First-principles data

r2SCAN meta-GGA gives the Sc-Co-Ga compound ScCo₂Ga [Cmcm, orthorhombic] (with the lattice vectors of ScPt₂Ga) a density of states within about 0.2 eV of the Fermi level of 0.552 states/eV per atom, a spin polarisation near the Fermi level of 0.39 % and a largest spin moment on one atom of 1.542 μB.
r2SCAN-L gives the Cu-Ag compound Cu₇Ag₂ [P3̄1m, trigonal] (applied [0001]–[11̄00] shear of +4.5%) a density of states within about 0.2 eV of the Fermi level of 0.266 states/eV per atom.
rev-vdW-DF2 predicts that the titanium palladium nickel germanide Ti₂Pd₃NiGe₃ [Amm2, orthorhombic] (+3% isotropic strain within the (001) plane) has a density of states within about 0.2 eV of the Fermi level of 1.011 states/eV per atom.
MS-B86bl predicts that the Zr-Al compound Zr₂Al₃ [Fdd2, orthorhombic] (-2% isotropic strain within the (001) plane) has a density of states within about 0.2 eV of the Fermi level of 0.519 states/eV per atom, an energy relative to the unstrained cell of 11.42 meV/atom and a mean in-plane stress, positive in tension of -5.056 GPa.
GGA-PBEsol gives the scandium titanium nitride Sc₂Ti₆N [Fm3̄m, cubic] (-3% strain applied along the [001] axis) a density of states within about 0.2 eV of the Fermi level of 1.300 states/eV per atom, an energy relative to the unstrained cell of 3.189 meV/atom and a uniaxial stress, positive in tension of -1.893 GPa.
HSE06 hybrid DFT predicts that platinum monogermanide [P6₃/mmc, hexagonal] (with the lattice vectors of ZrGe) has a density of states within about 0.2 eV of the Fermi level of 0.377 states/eV per atom.
r2SCAN meta-GGA predicts that CN₂NbW₂ [Amm2, orthorhombic] (-3% strain applied along the [100] axis) has a density of states within about 0.2 eV of the Fermi level of 0.299 states/eV per atom, an energy relative to the unstrained cell of 24.37 meV/atom and a uniaxial stress, positive in tension of -24.63 GPa.
GGA-PBEsol predicts that AsC₂Hf₄S [P6̄m2, hexagonal] (-1% strain applied along the [0001] axis) has a density of states within about 0.2 eV of the Fermi level of 0.336 states/eV per atom, an energy relative to the unstrained cell of 1.156 meV/atom and a uniaxial stress, positive in tension of -2.501 GPa.
DFT-LDA gives the uranium iron selenide UFeSe₃ [Cmcm, orthorhombic] a density of states within about 0.2 eV of the Fermi level of 1.664 states/eV per atom, a spin polarisation near the Fermi level of 91.29 % and a largest spin moment on one atom of 1.752 μB.
r2SCAN+D3(BJ) predicts that ordered PtS₁.₅Te₀.₅ [P3m1, trigonal] has a density of states within about 0.2 eV of the Fermi level of 0.130 states/eV per atom, a shear modulus (Hill average) of 32.10 GPa, a Young's modulus (Hill average) of 78.50 GPa, an elastic constant C11 of 185.0 GPa, an elastic constant C12 of 54.50 GPa and an elastic constant C13 of 29.19 GPa.
DFT-LDA predicts that A15 V3Si [Pm-3n] has a density of states within about 0.2 eV of the Fermi level of 1.548 states/eV per atom.
WC gives the vanadium manganese cobalt germanide VMnCoGe [P4mm, tetragonal] a density of states within about 0.2 eV of the Fermi level of 0.814 states/eV per atom and a mean Fermi velocity of 2.089 10⁵ m/s.